DFT results

1. rhombohedral K2Cs2SSe in R3m: HSE06 (remark: doubtful: it includes the strain energy of another functional's geometry) ΔE_mix vs. R-3m Cs4SSe and R-3m K4SSe 38.72 meV atom⁻¹